Simulation summary

gaseous Ni(CO)3, name: tricarbonylnickel / r²SCAN-D4//ωB97X-D3(BJ) (remark: not checked against measurements; the double hybrid and the other functionals disagree) / vertical ionization energy: 8.94 eV
gaseous Sn(allyl)Cl3, name: (allyl)trichlorotin / r²SCAN-D4//ωB97X-D3(BJ) (remark: not checked against measurements) / vertical ionization energy: 9.36 eV / adiabatic ionization energy (the cation is rearranged): 8.80 eV / vertical electron affinity: 0.60 eV / adiabatic electron affinity (the anion is in loosely held pieces): 2.24 eV
gaseous HfCl3(NH3), name: amminetrichlorohafnium / ωB97M-V//ωB97X-D3(BJ) (remark: not checked against measurements) / vertical ionization energy: 6.85 eV / adiabatic ionization energy: 5.86 eV / vertical electron affinity: 0.59 eV / adiabatic electron affinity: 0.95 eV / anion vertical detachment energy: 1.21 eV
gaseous BH3(PMe3), name: trihydrido(trimethylphosphine)boron / r²SCAN-D4//ωB97X-D3(BJ) (remark: not checked against measurements) / vertical ionization energy: 9.65 eV / adiabatic ionization energy: 8.51 eV
gaseous SiF3(dmae), name: (2-dimethylaminoethoxy)trifluorosilane / PBE0-D3(BJ)//ωB97X-D3(BJ) (remark: not checked against measurements) / vertical ionization energy: 10.25 eV / adiabatic ionization energy (the cation is rearranged): 7.87 eV
gaseous PF2, name: phosphorus difluoride / B2GP-PLYP-D3(BJ)//ωB97X-D3(BJ) (remark: not checked against measurements) / vertical ionization energy: 9.14 eV / adiabatic ionization energy: 8.88 eV / vertical electron affinity: 0.41 eV / adiabatic electron affinity: 0.64 eV / anion vertical detachment energy: 0.87 eV
gaseous B(vinyl), name: vinylboron / B2GP-PLYP-D3(BJ)//ωB97X-D3(BJ) (remark: not checked against measurements) / vertical ionization energy: 8.47 eV / adiabatic ionization energy: 8.35 eV / vertical electron affinity: 0.23 eV / adiabatic electron affinity: 0.60 eV / anion vertical detachment energy: 0.76 eV
gaseous P(iPr)Cl2, name: dichloro(isopropyl)phosphine / r²SCAN-D4//ωB97X-D3(BJ) (remark: this method's mean absolute error is over its lab check's limit) / vertical ionization energy: 9.05 eV